DFT results

With HSE06, we obtain for KMgBiI6 in P312 (+1% (0001) biaxial strain) a relative change in the (0001) interplanar spacing of -1.299 %.